DFT results

## Y2RhPd3Ge4 (space group P-4m2, no. 115)
r²SCAN results
D(E_F): 0.52 per eV per atom

## MgZn2-type ScTc2
r²SCAN results
D(E_F): 1.04 per eV per atom